Calculated properties

antiperovskite Ca3SnO, (110) in-plane biaxial strain of +1.5% / HSE06 / lowest optical phonon at the zone centre (negative if imaginary) 103.5 cm⁻¹
scandium oxide Sc6O in P-31m, under 1.5 GPa / HSE06 / lowest optical phonon at the zone centre (negative if imaginary) 148.8 cm⁻¹
magnesium nitride Mg3N2 in P6_3/mmc, (0001) in-plane biaxial strain of -2.25% / LDA / lowest optical phonon at the zone centre (negative if imaginary) 137.4 cm⁻¹
Na3SeO4H in P-43m / r2SCAN / lowest optical phonon at the zone centre (negative if imaginary) 130.4 cm⁻¹ / mean electronic relative permittivity 2.713 / long-wavelength refractive index (mean over directions) 1.647 / birefringence (extraordinary less ordinary index) 0.000
BaSr4N2Se2 in C2/m / PBEsol / lowest optical phonon at the zone centre (negative if imaginary) 34.27 cm⁻¹
alpha-Sr2VO4, (001) in-plane biaxial strain of +2% / PBEsol / lowest optical phonon at the zone centre (negative if imaginary) 115.6 cm⁻¹
intermetallic ZrAuIn in F-43m / LDA / lowest optical phonon at the zone centre (negative if imaginary) 159.8 cm⁻¹
GaB2N2P in I-4m2 / PBEsol / lowest optical phonon at the zone centre (negative if imaginary) 220.5 cm⁻¹
NaCl-type GaTe, -2% uniaxial strain parallel to [111] / r2SCAN / lowest optical phonon at the zone centre (negative if imaginary) 70.81 cm⁻¹
InAl3AsSb3 in R3m, lattice parameters set to GaAl3AsSb3 values / PET-OMAD-S (machine-learned potential) / lowest optical phonon at the zone centre (negative if imaginary) 23.75 cm⁻¹
SnGe5Se5Te in P3m1, under 0.5 GPa / PET-OMAD-S (machine-learned potential) / lowest optical phonon at the zone centre (negative if imaginary) 34.56 cm⁻¹
MoTiSiGe3 in C2, -2.25% equibiaxial strain in (010), other strain components zero / PET-MAD-S 1.6 (machine-learned potential) / lowest optical phonon at the zone centre (negative if imaginary) 131.7 cm⁻¹
RbO3Cl in P21/m / PBEsol / lowest optical phonon at the zone centre (negative if imaginary) 40.43 cm⁻¹
Pt5Au in P4/mmm, +2.4% biaxial strain in the (001) plane / r2SCAN / lowest optical phonon at the zone centre (negative if imaginary) 48.67 cm⁻¹
PdSe2F in C222_1, +2% uniaxial strain parallel to [100] / r2SCAN / lowest optical phonon at the zone centre (negative if imaginary) 61.73 cm⁻¹
intermetallic NbPt2 in Immm, (001) in-plane biaxial strain of -0.8% / HSE06 / lowest optical phonon at the zone centre (negative if imaginary) 111.4 cm⁻¹